Calculated properties

compound; symmetry; theory; plasma frequency ωp of the free electrons [eV]
cubic ZnCa₂Te; Fm-3m; r2SCAN+rVV10, from the optical spectrum; 5.65